Q: What does r2SCAN meta-GGA give for BAs (F-43m) at 6.25% Si occupancy of the As site (2.3×10²¹ Si atoms per cm³) (non-SOC calculation, ordered array of neutral impurities, host at its undoped r2SCAN lattice constants) (remark: not checked against measurements; the Fermi level is uncertain)?
A: The valence band maximum relative to the Fermi level is 0.556 eV and the E_C − E_F is 1.848 eV.